Computed values

According to rev-vdW-DF2, an adlayer of CH3C on Si-terminated Mo5Si3(110) (1.01 nm² cell) (remark: not checked against measurements) has an adlayer formation energy per adsorbate at 9.9/nm², with gaseous CH4 and H2 as reference states of 2.18 eV.
According to optB88-vdW//rev-vdW-DF2, an adlayer of Cp on Pt(111) (A = 1.29 nm²) (remark: not checked against measurements; at best metastable in rev-vdW-DF2; a forced packing, past saturation) has an adlayer formation energy per adsorbate at 3.9/nm², with gaseous CH4 and H2 as reference states of 5.18 eV.
At the rev-vdW-DF2 level, the OH(ads) layer on hex-MoSi2(10-11) (Si-term.) (A = 1.07 nm²) (remark: not checked against measurements; lies above a mixture of thinner and denser layers in rev-vdW-DF2) shows an adlayer formation energy per adsorbate at 5.6/nm², with gaseous H2O and H2 as reference states of -1.05 eV.
At the r2SCAN+rVV10//rev-vdW-DF2 level, an adlayer of MeCp on Ir(111) (1.03 nm² cell) (remark: not checked against measurements) shows an adlayer formation energy per adsorbate at 1.0/nm², with gaseous CH4 and H2 as reference states of 4.54 eV, an adlayer formation energy per adsorbate at 1.9/nm², with gaseous CH4 and H2 as reference states of 4.74 eV and an adlayer formation energy per adsorbate at 2.9/nm², with gaseous CH4 and H2 as reference states of 5.07 eV.
According to r2SCAN+rVV10//rev-vdW-DF2, an adlayer of MeCp on Al/Sc-terminated Al3Sc(111) (A = 1.16 nm²) (remark: not checked against measurements; a forced packing, past saturation) has an adlayer formation energy per adsorbate at 4.3/nm², with gaseous CH4 and H2 as reference states of 6.86 eV.
According to optB88-vdW//rev-vdW-DF2, an adlayer of CH3C on Ru(0001) (1.02 nm² cell) (remark: a forced packing, past saturation) has an adlayer formation energy per adsorbate at 12.8/nm², with gaseous CH4 and H2 as reference states of 2.00 eV.
At the rev-vdW-DF2 level, C2H5/Co(0001) (A = 0.85 nm²) (remark: not checked against measurements) shows an adlayer formation energy per adsorbate at 9.4/nm², with gaseous CH4 and H2 as reference states of 1.80 eV.
According to r2SCAN+rVV10//rev-vdW-DF2, an adlayer of MoCp on Mo/N-terminated β-Mo2N(001) (A = 1.08 nm²) (remark: not checked against measurements; lies above a mixture of thinner and denser layers in rev-vdW-DF2) has an adsorbate formation energy averaged over the layer, 1.9 nm⁻², with chemical potentials set by Mo(s), CH4(g) and H2(g) of 5.40 eV.